Computed values

At the r2SCAN+rVV10 level, the band of the Si-Si stretch of SiH3 bonded to Si (mixed with the motion of the slab's own bonds; 2 modes per cell) at the reacting site after the step Si2H6(g) → SiH3* + SiH3* (at an adatom and the nearest rest atom (bare Si and bare Si)) on clean Si(111)-2×2 with adatoms (1.5 nm² cell) (remark: not checked against measurements; this method's intensities are noisy on Si and Ge, and weak ones by twofold or more; the product may have lower forms; less sure, as it couples to atoms that were held) shows an out-of-plane IR intensity per cell of 4.3 km/mol.

According to PBEsol, the band of the antisymmetric Si-O stretch of O bonded to two Si (one mode per cell) at the reacting site after the step O-H* + Si(nPr)(OMe)3 → O-Si(nPr)(OMe)2* + MeOH on amorphous SiO2 with 4.1 OH per nm² (1.5 nm² cell) (remark: not checked against measurements; one small patch, and a learned potential made the glass; the product may have lower forms) has an out-of-plane IR intensity per cell of 62 km/mol.